Simulation summary

Calculations on a NbRu(111) (P4/mmm)/ZrMo₂O₈(20-1) (C2/c) stack with r2SCAN+rVV10 (remark: this method failed a lab check: work of separation) yield a work of separation of 2.81 J/m². With r2SCAN+rVV10 with HSE06 band edges, we obtain for RbLuS₂(0001) (R-3m) contacted by Zr(10-10) (P6₃/mmc) (remark: this method failed a lab check: a barrier's change between two metals on one substrate) an electron barrier of 2.97 eV and a hole barrier of 0.263 eV. Calculations on Cu3ScO6 [Cmmm] with r²SCAN yield a net moment of 0.00 μB/atom. With r2SCAN+rVV10, we obtain for a BN(0001) (P6₃/mmc)/ThS₂(001) (Pnma) stack a work of separation of 0.413 J/m², a shortest distance across of 3.15 Å and an interface dipole of -0.792 eV. Calculations on an YCuS₂(100) (Pnma)/BaHCl(001) (P4/nmm) stack with r2SCAN+rVV10 yield a work of separation of 0.360 J/m², a shortest distance across of 2.79 Å and an interface dipole of 0.581 eV. With r2SCAN+rVV10, we obtain for a CaSnO₃(01-12) (R-3)/InGaAs₂(112) (P-4m2) [zincblende (110)] stack a work of separation of 0.748 J/m², a shortest distance across of 1.92 Å and an interface dipole of -0.992 eV. With r2SCAN+rVV10 with HSE06 band edges, we obtain for R-3m RbHoO2(10-11) on P4mm BaTiO3(110) (remark: 4f levels left out) a valence offset (film less substrate) of -0.472 eV and a conduction offset (film less substrate) of 1.31 eV. Calculations on LaScO₃(001) (Pnma) contacted by Ag(110) (Fm-3m) with r2SCAN+rVV10 with HSE06 band edges (remark: this method failed a lab check: a barrier's change between two metals on one substrate) yield an electron barrier of 2.99 eV and a hole barrier of 2.85 eV. With r2SCAN+rVV10 with HSE06 band edges, we obtain for Cu₃TaS₄(110) (P-43m) contacted by Ta₂Se₃(10-1) (P2₁/m) (remark: this method failed a lab check: a barrier's change between two metals on one substrate) an electron barrier of 2.08 eV and a hole barrier of 0.770 eV. Calculations on La₄Ti₃O₁₂(10-14) (R-3) grown on BaMoO₄(001) (I4₁/a) with r2SCAN+rVV10 with HSE06 band edges yield a valence offset (film less substrate) of 1.67 eV and a conduction offset (film less substrate) of 0.639 eV. Calculations on an AlInP₂(100) (P-4m2) [zincblende (110)]/CdS(11-20) (P6₃mc) stack with r2SCAN+rVV10 yield a work of separation of 1.03 J/m², a shortest distance across of 2.18 Å and an interface dipole of 0.231 eV. With r2SCAN+rVV10 with HSE06 band edges, we obtain for RbH(100) (Fm-3m) grown on Ca₄Bi₂O(001) (I4/mmm) a valence offset (film less substrate) of -3.16 eV and a conduction offset (film less substrate) of -0.183 eV.